Simulation summary

compound  system  theory  remark  minimum Hf–O bond length [Å]  maximum Hf–O bond length [Å]  surface–adsorbate Hf–Cl bond length [Å]
bare (001) surface of monoclinic HfO2  surface Hf atom (bonded to 6 O, and to Cl of the adsorbate; 1.0 Å below the adsorbate-free surface's top heavy atom) beside reacted MoO2Cl2 (split into ClMoO2 (on Hf and O) and Cl (on Hf)), areal coverage of 0.95 per square nanometer  r2SCAN+rVV10  the surface is metastable, as it has a lower form; other products may be lower  1.96  2.26  2.55